Simulation summary

Formula	Case	Functional	Cu 2p3/2 core-level binding energy relative to EF (calibrated against one experimental peak) [eV]	Cu 2p3/2 CLS relative to the substrate component [eV]	ΔBE_initial(Cu 2p3/2) vs. substrate peak [eV]	ΔBE_final(Cu 2p3/2) vs. substrate peak [eV]
Cu(111) (clean surface)	surface Cu atom (bonded to 9 Cu, and to 2 C of the adsorbate; 0.2 Å above the adsorbate-free surface's top heavy atom) beside intact adsorbed C2H4, adsorbed at an areal density of 1.14/nm²	r2SCAN ΔSCF on r2SCAN+rVV10 geometries	933.02	0.21	0.33	-0.12